Formula  Space group  System  Method  Result
Y2SO6  I-42m  -  G0W0+BSE  binding energy of the lowest direct exciton 1.169 eV; energy of the lowest bright exciton 6.558 eV; refractive index at 589 nm with excitons 1.851
PbBPO5  P3221  -  HSE06+BSE  binding energy of the lowest direct exciton 0.798 eV; energy of the lowest bright exciton 5.508 eV; onset of strong absorption (10 per μm) 5.414 eV; reflectance at 589 nm 10.93 %; refractive index at 589 nm 1.988
triclinic C10H18Br2N4S2Sn  P-1  -  HSE06+BSE  binding energy of the lowest direct exciton 1.276 eV; energy of the lowest bright exciton 3.273 eV; refractive index at 589 nm with excitons 2.047
tetragonal K2MgCl2I2  I4/mmm  at 1.5 GPa  HSE06+BSE  binding energy of the lowest direct exciton 0.666 eV; energy of the lowest bright exciton 4.213 eV; refractive index at 589 nm with excitons 1.936